Formula & Symmetry & Case & Method & Remark & Result \\
\hline
HfZrO4 & Cmmm, #65 & interstitial argon atom & DFT (r2SCAN) & this charge state isn't settled & Bader charge on Ar for defect charge state q = -2 -0.13 e \\
zinc-blende CdS & F-43m & interstitial Ar & DFT (r2SCAN) & - & Bader charge on Ar for defect charge state q = 0 -0.07 e \\
β-YF3 & - & interstitial argon atom & DFT (r2SCAN) & this charge state isn't settled & Bader charge on Ar for defect charge state q = +2 0.03 e \\